Computed values

Compound & Symmetry & Method & Remark & Result \\
\hline
Ba$_3$ScU$_2$O$_9$ & Cm & r²SCAN+U & - & V$_{zz}$ at the Sc nucleus -0.89 ×10²¹ V/m²; EFG asymmetry (Sc) 0.15; magnitude of C$_Q$(Sc) 4.73 MHz; highest zero-field quadrupole resonance frequency of the Sc nuclei 1.01 MHz \\
Na$_2$YScS$_4$ & P2/m & HSE06 & - & theoretical bandgap energy 2.93 eV \\
C$_5$H$_4$OS$_3$ & P2$_1$/c & HSE06 & - & theoretical bandgap energy 3.57 eV \\
Co$_3$Te$_2$Se$_2$ & C2/m & r2SCAN & - & shear modulus μ 43.7 GPa; modulus of elasticity in tension 109 GPa; Poisson ratio 0.25; mass density 7.50 g/cc; bulk modulus −V(∂P/∂V) 69.9 GPa; universal anisotropy index (5G_V/G$_R$ + K$_V$/K$_R$ − 6) 0.47 \\
SrZrSe3 & Pnma & GW (G₀W₀@r²SCAN) & - & theoretical bandgap energy 1.07 eV \\
ThPS & P4/nmm & r2SCAN & metallic, and in good metals electrons carry most of the heat & bulk/shear modulus ratio 2.03; longitudinal acoustic velocity 4.77 km s⁻¹; transverse acoustic velocity 2.60 km s⁻¹; average sound velocity 2.90 km s⁻¹; characteristic Debye temperature Θ 310 K; κ$_L$,min 0.72 W m⁻¹ K⁻¹ \\
C$_{11}$H$_{20}$N$_2$O$_2$ & Pc & r²SCAN+rVV10 & - & electron effective mass 7.80 m_e \\
Y6C2PS3 & C2/m & r2SCAN & - & L* 61; a* (CIELAB colour) -1; b* 2; chroma in the CIE L*a*b* colour space 2 \\
Hf$_2$ZrFeCu$_2$Al$_3$ & Amm2 & r2SCAN & - & atomic volume 16.1 Å³/atom \\
VSe3 & P21/m & r²SCAN+rVV10 & - & mean Bader atomic volume of vanadium 10.0 Å^3; mean Bader atomic volume of selenium 25.7 Å^3 \\
RhSi$_2$ & Cmce & r2SCAN & - & interband imaginary permittivity ε″ at 0.5 eV 50; interband imaginary permittivity ε″ at 0.75 eV 41; interband imaginary permittivity ε″ at 1 eV 22; interband imaginary permittivity ε″ at 1.25 eV 14; interband imaginary permittivity ε″ at 1.5 eV 15; interband imaginary permittivity ε″ at 2 eV 12 \\
Cs$_2$CdF$_4$ & I4/mmm & r2SCAN & - & shortest Cd–F bond length 2.21 Å; shortest Cs–F bond length 2.98 Å \\